Calculated properties

At the LC-ωPBE-D3(BJ)/SMD//B3LYP-D4 level, the aqueous oxidation of the Si-Si bond of Si(SiH3)(NH2)(OH)-SiH3 (a cluster model of silicon with nitrogen) by HO2⁻ (3 extra explicit H2O, [etchant] = 1 M, multistep oxidation pathway) (remark: this method missed its lab check) shows an activation free energy at 25 °C (largest rise from the reactants or any earlier minimum) of 44.4 kJ mol⁻¹ and a log10 of the Eyring rate constant per bond (s⁻¹) at 25 °C and 1 M etchant of 5.0.
According to LC-ωPBE-D3(BJ)/SMD//B3LYP-D4, the breaking of the Si-O bond in Si(OH)₃-OB(OH)₃⁻ (a model cluster for borosilicate glass) by OH⁻ in aqueous solution (3 extra explicit H2O, [etchant] = 1 M, associative alternative to the lowest pathway found) (remark: this method missed its lab check; continuum solvation is poor at so high a charge) has an activation free energy at 25 °C (largest rise from the reactants or any earlier minimum) of 73.3 kJ mol⁻¹.
According to LC-ωPBE-D3(BJ)/SMD//B3LYP-D4, wet-chemical scission of the yttrium silicate model compound Y(OH)₂(H₂O)–OSi(OH)₃ at its Y–O bond by aqueous H₂O₂ along a pathway that conserves the O–O bond (extra explicit H2O: 3, etchant: 1 mol/L, path: alternative to lowest found, mechanism: metal binds incoming group first) (remark: this method missed its lab check; the metal has fewer neighbors than in many solids, so may react far more easily than its film; the metal may hold too few waters; ωB97M-V's barriers on metals are below measured ones; forms with a further bridge, which can be much lower, were left out) has an activation free energy at 25 °C (largest rise from the reactants or any earlier minimum) of 51.4 kJ mol⁻¹.
At the r2SCAN-D4/SMD//B3LYP-D4 level, F⁻-mediated splitting of Si(GeH₃)₂(OH)-GeH₃ (SiGe model cluster) at its Si–Ge bond under aqueous conditions (plus 3 explicit H2O, etchant conc. 1 M, proceeding associatively) (remark: this method missed its lab check; ωB97M-V's barriers for Ge and SiGe are far above those from measured etch rates) shows an activation free energy at 25 °C (largest rise from the reactants or any earlier minimum) of 43.0 kJ mol⁻¹ and a log10 of the Eyring rate constant per bond (s⁻¹) at 25 °C and 1 M etchant of 5.3.
At the PBE0-D3(BJ)/SMD//B3LYP-D4 level, the aqueous cleavage of the Si-H bond of Si(OSiH3)3-H (a cluster model of silicon's native oxide) by water (helped by NH3) (plus 3 explicit H2O, etchant conc. 1 M, proceeding associatively) (remark: this method missed its lab check) shows an activation free energy at 25 °C (largest rise from the reactants or any earlier minimum) of 73.6 kJ mol⁻¹ and a log10 of the Eyring rate constant per bond (s⁻¹) at 25 °C and 1 M etchant of -0.1.
At the PBE0-D3(BJ)/SMD//B3LYP-D4 level, acid-mediated (H₃O⁺) hydrolytic scission of the Si–O bond in aqueous Si(OH)₃-OTi(OH)₃ (a molecular model of titanium silicate) (plus 3 explicit H2O, etchant conc. 1 M, proceeding associatively) (remark: this method missed its lab check; the metal has fewer neighbors than in many solids, so may react far more easily than its film; the metal may hold too few waters; forms with a further bridge, which can be much lower, were left out) shows an activation free energy at 25 °C (largest rise from the reactants or any earlier minimum) of 72.3 kJ mol⁻¹ and a log10 of the Eyring rate constant per bond (s⁻¹) at 25 °C and 1 M etchant of 0.1.
At the PBE0-D3(BJ)/SMD//B3LYP-D4 level, the aqueous-phase hydrolysis of the Si-Ge linkage by water in the SiH(OH)₂-GeH₃ cluster representing SiGe (3 additional explicit water molecules, pure water, associative mechanism) (remark: this method missed its lab check; a lower path may exist; ωB97M-V's barriers for Ge and SiGe are far above those from measured etch rates) shows an activation free energy at 25 °C (largest rise from the reactants or any earlier minimum) of 77.0 kJ mol⁻¹ and a log10 of the Eyring rate constant per bond (s⁻¹) in pure water at 25 °C of -0.7.
At the r2SCAN-D4/SMD//B3LYP-D4 level, the aqueous cleavage of the In-O bond of [In(OH)3-OSi(OH)3]⁻ (a cluster model of a silicate of In) by water (hydrolysis pathway, in pure water, 3 extra water molecules treated explicitly) (remark: this method missed its lab check; the metal has fewer neighbors than in many solids, so may react far more easily than its film; the metal may hold too few waters; ωB97M-V's barriers on metals are below measured ones; forms with a further bridge, which can be much lower, were left out) shows an activation free energy at 25 °C (largest rise from the reactants or any earlier minimum) of 23.9 kJ mol⁻¹ and a log10 of the Eyring rate constant per bond (s⁻¹) in pure water at 25 °C of 8.6.
According to ωB97M-V/C-PCM//B3LYP-D4, the reaction of H₃PO₄ with Si(OSiH₃)₃–OSiH₃ (model compound for SiO₂) that cleaves the Si–O linkage in aqueous solution (plus 3 explicit H2O, etchant conc. 1 M, proceeding associatively) (remark: this method missed its lab check) has an activation free energy at 25 °C (largest rise from the reactants or any earlier minimum) of 76.2 kJ mol⁻¹ and a log10 of the Eyring rate constant per bond (s⁻¹) at 25 °C and 1 M etchant of -0.6.
At the PBE0-D3(BJ)/SMD//B3LYP-D4 level, Ge–F bond cleavage in Ge(OH)₃-F by HCl in aqueous solution (3 extra explicit H2O, [preassociated etchant] = 1 M, associative mechanism) (remark: this method missed its lab check) shows an activation free energy at 25 °C (largest rise from the reactants or any earlier minimum) of 30.1 kJ mol⁻¹ and a log10 of the reaction rate per bond in 1/s from the Eyring equation at 25 °C with the preassociated etchant complex at 1 M of 7.5.
At the ωB97M-V/SMD//B3LYP-D4 level, the aqueous cleavage of the Si-O bond of Si(CH3)3-OSi(OH)3 (a cluster model of a silylated oxide or low-k film) by HF with acetic acid (3 further explicit waters, etchant at 1 mol/L, its parts already together, associative path) (remark: this method missed its lab check) shows an activation free energy at 25 °C (largest rise from the reactants or any earlier minimum) of 92.0 kJ mol⁻¹ and a log10 of the reaction rate per bond in 1/s from the Eyring equation at 25 °C with the preassociated etchant complex at 1 M of -3.3.
At the r2SCAN-D4/SMD//B3LYP-D4 level, the aqueous cleavage of the Si-F bond of SiF3-F by HO2⁻ (keeping its O-O bond) (3 further explicit waters, etchant at 1 mol/L, an alternative to the lowest path found, associative path) (remark: this method missed its lab check; rough, as a constrained structure stands in for a saddle) shows an activation free energy at 25 °C (largest rise from the reactants or any earlier minimum) of 61.6 kJ mol⁻¹.
At the ωB97M-V/SMD//B3LYP-D4 level, OH⁻ attack on a SiF₃-OSi(OH)F₂ cluster representing SiO₂ with Si–O bond rupture in aqueous medium (plus 3 explicit H2O, etchant conc. 1 M, proceeding associatively) (remark: this method missed its lab check) shows an activation free energy at 25 °C (largest rise from the reactants or any earlier minimum) of 61.5 kJ mol⁻¹ and a log10 of the Eyring rate constant per bond (s⁻¹) at 25 °C and 1 M etchant of 2.0.
At the PBE0-D3(BJ)/SMD//B3LYP-D4 level, the aqueous oxidation of the Ge-Ge bond of Ge(OH)3-GeH3 (a cluster model of germanium) by peracetic acid (3 further explicit waters, etchant at 1 mol/L, multistep oxidation) (remark: this method missed its lab check; ωB97M-V's barriers for Ge and SiGe are far above those from measured etch rates) shows an activation free energy at 25 °C (largest rise from the reactants or any earlier minimum) of 99.2 kJ mol⁻¹ and a log10 of the Eyring rate constant per bond (s⁻¹) at 25 °C and 1 M etchant of -4.6.
At the LC-ωPBE-D3(BJ)/SMD//B3LYP-D4 level, neutral hydrolysis of the P–O bond in PO(OH)₂-OSi(OH)₃ (a cluster model of phosphosilicate glass) in aqueous solution (3 further explicit waters, in pure water, a second alternative to the lowest path found, dissociative path) (remark: this method missed its lab check; rough, as a constrained structure stands in for a saddle) shows an activation free energy at 25 °C (largest rise from the reactants or any earlier minimum) of 169.8 kJ mol⁻¹.
At the ωB97M-V/C-PCM//B3LYP-D4 level, Si–N bond cleavage in SiH₃-NHSiH₃ (a cluster model of H-rich nitride or polysilazane) by OH⁻ in aqueous solution (3 extra explicit H2O, [etchant] = 1 M, associative alternative to the lowest pathway found) (remark: this method missed its lab check; the vibrations don't confirm a saddle; ωB97M-V's Si-N barriers are far below those from measured etch rates) shows an activation free energy at 25 °C (largest rise from the reactants or any earlier minimum) of 49.6 kJ mol⁻¹.
According to PBE0-D3(BJ)/SMD//B3LYP-D4, the aqueous oxidation of the Si-Ge bond of SiH-Ge at a corner of a ten-atom cage cut from silicon and capped with H, as on a (111) face, with Si elsewhere (a cluster model of SiGe) by H2O2 (3 further explicit waters, etchant at 1 mol/L, multistep oxidation) (remark: this method missed its lab check; ωB97M-V's barriers for Ge and SiGe are far above those from measured etch rates) has an activation free energy at 25 °C (largest rise from the reactants or any earlier minimum) of 123.2 kJ mol⁻¹ and a log10 of the Eyring rate constant per bond (s⁻¹) at 25 °C and 1 M etchant of -8.8.
According to r2SCAN-D4/SMD//B3LYP-D4, the aqueous cleavage of the Si-O bond of Si((CH2)3NH2)(OH)2-OSiH3 (a cluster model of a low-k film or a silane's monolayer) by OH⁻ (plus 3 explicit H2O, etchant conc. 1 M, proceeding associatively) (remark: this method missed its lab check) has an activation free energy at 25 °C (largest rise from the reactants or any earlier minimum) of 63.4 kJ mol⁻¹ and a log10 of the Eyring rate constant per bond (s⁻¹) at 25 °C and 1 M etchant of 1.7.
At the PBE0-D3(BJ)/SMD//B3LYP-D4 level, the aqueous cleavage of the Si-Si bond of Si(OSiH3)(SiH3)(OH)-SiH3 (a cluster model of silicon with oxygen) by F⁻ (plus 3 explicit H2O, etchant conc. 1 M, proceeding associatively) (remark: this method missed its lab check) shows an activation free energy at 25 °C (largest rise from the reactants or any earlier minimum) of 52.3 kJ mol⁻¹ and a log10 of the Eyring rate constant per bond (s⁻¹) at 25 °C and 1 M etchant of 3.6.
At the ωB97M-V/C-PCM//B3LYP-D4 level, the reaction of H₂SO₄ with TaO(OH)₂–OTaO(OH)₂ (model compound for Ta₂O₅) that cleaves the Ta–O linkage in aqueous solution (1 M preassembled etchant plus 3 more explicit water molecules, initial binding of the incoming ligand at the metal, not the lowest channel identified) (remark: this method missed its lab check; rough, as a constrained structure stands in for a saddle; the metal has fewer neighbors than in many solids, so may react far more easily than its film; the metal may hold too few waters; ωB97M-V's barriers on metals are below measured ones; forms with a further bridge, which can be much lower, were left out) shows an activation free energy at 25 °C (largest rise from the reactants or any earlier minimum) of 89.1 kJ mol⁻¹.
According to PBE0-D3(BJ)/SMD//B3LYP-D4, aqueous-phase silicon–oxygen bond scission by HF with H₃O⁺ participation in silicon oxynitride modeled as the Si(OSiH₃)₂(NH₂)-OSiH₃ cluster (3 extra explicit H2O, [preassociated etchant] = 1 M, associative mechanism) (remark: this method missed its lab check; probably overstates the barrier, as another protonated group would leave first) has an activation free energy at 25 °C (largest rise from the reactants or any earlier minimum) of 43.0 kJ mol⁻¹ and a log10 of the reaction rate per bond in 1/s from the Eyring equation at 25 °C with the preassociated etchant complex at 1 M of 5.3.
At the ωB97M-V/SMD//B3LYP-D4 level, Ge-Si bond oxidation in an aqueous medium with H₂O₂ as the oxidizing agent (SiGe represented by a Ge(SiH₃)(OH)₂-SiH₃ cluster) (no further explicit waters, etchant at 1 mol/L, one-step oxidation) (remark: this method missed its lab check; B3LYP-D4 and ωB97M-V disagree, so the saddle may be misplaced; a lower path may exist; probably too high, as this functional overestimates saddles with a long O-O bond; ωB97M-V's barriers for Ge and SiGe are far above those from measured etch rates) shows an activation free energy at 25 °C (largest rise from the reactants or any earlier minimum) of 159.2 kJ mol⁻¹, a log10 of the Eyring rate constant per bond (s⁻¹) at 25 °C and 1 M etchant of -15.1 and an Eyring log(k_2/M⁻¹ s⁻¹) per bond at 25 °C and infinite dilution of -15.1.
According to r2SCAN-D4/SMD//B3LYP-D4, the Si–N bond-breaking reaction between HF₂⁻ and a cluster mimicking silicon nitride (Si(NH₂)(OH)₂-NHSiH₃) under aqueous conditions (plus 3 explicit H2O, etchant conc. 1 M, proceeding associatively) (remark: this method missed its lab check; probably overstates the barrier, as another protonated group would leave first; ωB97M-V's Si-N barriers are far below those from measured etch rates) has an activation free energy at 25 °C (largest rise from the reactants or any earlier minimum) of 48.5 kJ mol⁻¹ and a log10 of the Eyring rate constant per bond (s⁻¹) at 25 °C and 1 M etchant of 4.3.
At the LC-ωPBE-D3(BJ)/SMD//B3LYP-D4 level, Ge–Si bond oxidation by peracetic acid in water (GeH₂(OH)–SiH₃ cluster model of SiGe) (3 extra explicit H2O, [etchant] = 1 M, multistep oxidation pathway) (remark: this method missed its lab check; ωB97M-V's barriers for Ge and SiGe are far above those from measured etch rates) shows an activation free energy at 25 °C (largest rise from the reactants or any earlier minimum) of 101.7 kJ mol⁻¹ and a log10 of the Eyring rate constant per bond (s⁻¹) at 25 °C and 1 M etchant of -5.0.
At the PBE0-D3(BJ)/SMD//B3LYP-D4 level, F⁻-mediated splitting of Si(GeH₃)F₂-GeH₃ (SiGe model cluster) at its Si–Ge bond under aqueous conditions (3 extra explicit H2O, [etchant] = 1 M, associative alternative to the lowest pathway found) (remark: this method missed its lab check; rough, as a constrained structure stands in for a saddle; ωB97M-V's barriers for Ge and SiGe are far above those from measured etch rates) shows an activation free energy at 25 °C (largest rise from the reactants or any earlier minimum) of 47.0 kJ mol⁻¹.
According to PBE0-D3(BJ)/SMD//B3LYP-D4, aqueous-phase germanium–oxygen bond cleavage by HF in germanium modeled as the GeH(GeH₃)₂–OH cluster (explicit solvation by 3 further H2O, 1 mol dm⁻³ etchant, direct mechanism involving no adduct, as an alternative to the lowest route found) (remark: this method missed its lab check) has an activation free energy at 25 °C (largest rise from the reactants or any earlier minimum) of 67.8 kJ mol⁻¹.
At the DLPNO-CCSD(T)/CBS//B3LYP-D4 plus ωB97M-V/SMD solvation level, the reaction of HF with GeH₃–SiH₃ (model compound for SiGe) that cleaves the Ge–Si linkage in aqueous solution (1 M etchant, +3 explicit H2O, direct reaction, no adduct formed) (remark: this method missed its lab check; ωB97M-V's barriers for Ge and SiGe are far above those from measured etch rates) shows an activation free energy at 25 °C (largest rise from the reactants or any earlier minimum) of 186.8 kJ mol⁻¹ and a log10 of the Eyring rate constant per bond (s⁻¹) at 25 °C and 1 M etchant of -19.9.
At the PBE0-D3(BJ)/SMD//B3LYP-D4 level, H₃O⁺-assisted Si–O bond cleavage by HF in the low-k organosilicate cluster model Si(CH₃)(OH)₂-OH in aqueous solution (3 more waters included explicitly, 1 mol dm⁻³ etchant with its components already associated, proceeds associatively, not by the lowest path found) (remark: this method missed its lab check) shows an activation free energy at 25 °C (largest rise from the reactants or any earlier minimum) of 69.2 kJ mol⁻¹.
According to ωB97M-V/C-PCM//B3LYP-D4, the aqueous cleavage of the As-O bond of As(OH)2-OAs(OH)2 (a cluster model of the native oxide of a III-V compound of As) by HF (3 further explicit waters, etchant at 1 mol/L, an alternative to the lowest path found, associative path) (remark: this method missed its lab check) has an activation free energy at 25 °C (largest rise from the reactants or any earlier minimum) of 73.3 kJ mol⁻¹.
At the ωB97M-V/C-PCM//B3LYP-D4 level, the aqueous cleavage of the Si-O bond of SiF3-OSi(OH)2F (a cluster model of SiO2) by water (helped by H3PO4) (3 further explicit waters, etchant at 1 mol/L, associative path) (remark: this method missed its lab check; rough, as its top isn't a saddle) shows an activation free energy at 25 °C (largest rise from the reactants or any earlier minimum) of 51.6 kJ mol⁻¹ and a log10 of the Eyring rate constant per bond (s⁻¹) at 25 °C and 1 M etchant of 3.7.
At the LC-ωPBE-D3(BJ)/SMD//B3LYP-D4 level, the reaction of H₂SO₄ with Si(OH)₃–OSi(OH)₃ (model compound for SiO₂) that cleaves the Si–O linkage in aqueous solution (3 more waters included explicitly, 1 mol dm⁻³ etchant with its components already associated, proceeds associatively, not by the lowest path found) (remark: this method missed its lab check) shows an activation free energy at 25 °C (largest rise from the reactants or any earlier minimum) of 75.3 kJ mol⁻¹.
According to PBE0-D3(BJ)/SMD//B3LYP-D4, the aqueous reaction in which a water molecule, assisted by NH₃, cleaves the Si-F bond of Si(OH)₃-F (3 extra explicit H2O, [etchant] = 1 M, associative alternative to the lowest pathway found) (remark: this method missed its lab check) has an activation free energy at 25 °C (largest rise from the reactants or any earlier minimum) of 38.8 kJ mol⁻¹.